Computed values

At the DFT-r2SCAN level, a Ga atom (neighbours O at 1.85, 1.86, 1.87 and 1.96 Å; nearest metal Ga at 3.03 Å; 2.27 Å from the defect) at an O vacancy (charge +1; the missing O was bonded to 3 Ga; nearest metals Ga at 1.7 Å, Ga at 2.3 Å, Ga at 3.1 Å, Ga at 3.3 Å and Ga at 3.6 Å) in amorphous form of Ga$_2$O$_3$ (remark: not checked against measurements; a learned potential made the glass; this method's Ga and In couplings were 30 to 70% too small in two measured radicals; the isotropic part lacks core polarization; this form is never the stable one in HSE06) shows an isotropic ⁶⁹Ga hyperfine coupling of -13.1 MHz, a principal ⁶⁹Ga hyperfine value (smallest in size) of -2.7 MHz, a principal ⁶⁹Ga hyperfine value (middle in size) of -17.1 MHz and a principal ⁶⁹Ga hyperfine value (largest in size) of -19.4 MHz.